DFT results

Formula, Symmetry, Functional, Remark, Result, expt.
tetragonal NbTiCrO₆, "P4̄2₁m, tetragonal", r²SCAN, the magnetic order is undecided, maximum local moment m_max 2.39 Bohr magnetons; μ_0M 0.36 T; energy gain of the FM state over the most stable alternative spin configuration 0.0 meV per magnetic atom, -
cubic ZrSi, "Fm3̄m, cubic", r²SCAN, -, calculated energy band gap 0.0 eV, "ZrSi (phase not stated): band gap = 0 eV (metallic, no gap)"
monoclinic Ti₃ZrO₈, "P2/c, monoclinic", HSE06, -, static relative permittivity 32, -
monoclinic Zr₄C₃, "C2/c, monoclinic", r²SCAN, -, density ρ 6.33 g/cm^3; ΔE vs. competing phases -7 meV/atom; cohesion energy 7.45 eV atom⁻¹; DOS at E_F 0.27 per eV per atom, -